Calculated properties

InSbTe2, substitutional selenium on the tellurium site (Se(Te)) (5-fold site) in a sheet, 1 out of 16 by DFT (r2SCAN) (remark: doubtful: it includes the strain energy of another functional's geometry) → substitution energy E_sub -0.29 eV
IrSF (P3m1) by DFT (LDA) → hole eff. mass (directional harmonic avg.) 1.014 mₑ